{"formula": "rhombohedral IGZO", "sg": "R3m", "case": "calcium-for-gallium substitution (CaGa)", "xc": "DD-RSH-CAM", "off-centre displacement of the Ca atom at charge +1 [Å]": 0.18}